DFT results

r2SCAN ΔSCF on r2SCAN+rVV10 geometries run on clean (111) surface of palladium, surface Pd atom (bonded to 9 Pd, and to Si of the adsorbate; 0.1 Å above the adsorbate-free surface's top heavy atom) beside the adsorbed product of the step SiMe3(NMe2) → SiMe3* + NMe2*, surface concentration Γ = 0.95 nm⁻² (remark: its lab check passed, but had no case like this; the product may have lower forms) finished: core-level Pd 3d5/2 binding energy (from the Fermi level, calibrated to one measured line) = 335.96 eV, core-level Pd 3d5/2 binding-energy shift (relative to the substrate's own line) = 0.88 eV, initial-state part of the Pd 3d5/2 shift (relative to the substrate's own line) = 0.30 eV, final-state (screening) part of the Pd 3d5/2 shift (relative to the substrate's own line) = 0.58 eV
PBEsol ΔSCF on r2SCAN+rVV10 geometries run on gaseous bis(hexafluoroacetylacetonato)palladium (Pd(hfac)2), Pd atom (bonded to 4 O), isolated molecular species (remark: its lab check passed, but lacked some of these elements; its calibration, in a metal, may not carry over; functionals disagree widely; less sure for a transition metal in a compound) finished: core-level Pd 3d5/2 binding energy (from the vacuum level, calibrated to one measured line) = 344.57 eV